Computed values

* ZnSiO3 (Pnma): HSE06 with spin-orbit coupling calculated energy gap 5.16 eV
* ScGeTe3 (R-3): DFT-HSE06 calculated energy gap 1.10 eV
* HfTi8Si15O48 (P1, triclinic): r2SCANh calculated energy gap 4.68 eV
* NaLi3CaGd4Mg3Si4O16F8 (C2, monoclinic): DFT-HSE06 calculated energy gap 5.88 eV
* PdGa5Al3O14 (R3, rhombohedral): DD-r2SCANH with spin-orbit coupling calculated energy gap 2.90 eV
* HgBe31Te32 (P-43m): DFT-r2SCAN calculated energy gap 2.35 eV
* InAlTiGeO6 (C2): DFT-HSE06 calculated energy gap 3.92 eV
* Nd3Cu3Sb4 (I-43d): r2SCANh (remark: 4f levels left out) calculated energy gap 0.62 eV